Computed values

PET-OMat-S (machine-learned potential) gives Ni4In2Sn5Bi [P-42m] a bulk modulus K of 74 GPa.